Simulation summary

Cs2ScInBr6 (space group R-3) by DFT-LDA (remark: doubtful: it includes the strain energy of another functional's geometry) → ΔH_f -1.81 eV per atom
Ga3Al2AsSb4 (space group Imm2) by r²SCAN-L → ΔH_f -0.27 eV per atom
hexagonal ordered Sc₂CS₀.₅Se₀.₅ (space group P6̄m2, #187) by PET-OMAD-S (machine-learned potential) → ΔH_f -1.33 eV per atom
half-Heusler ScPtSn by PET-MAD-S 1.6 (machine-learned potential) → ΔH_f -1.11 eV per atom